Simulation summary

Crystal	Space group	Case	Theory	V/N [Å³/atom]
NiIn	P63/mmc, #194	-	r²SCAN+rVV10	17
Ge4S7O	P1	-	MACE-MPA-0 (machine-learned potential)	24
YCd2SbO6	R3, #146	-	DFT (r2SCAN)	13
In5NAs3Sb	R3m, #160	0.5 GPa	DFT (r2SCAN)	27
Hf2RhAu3	P4mm, #99	+1% uniaxial strain parallel to [110]	TM	18
LaRhGa3	I4mm, #107	-	DFT (PBEsol)	19
InAlGa2O6	Cm	-	DFT (PBEsol)	11
SnS2 (tin disulfide)	I4/mcm, #140	-	DFT (PBEsol)	22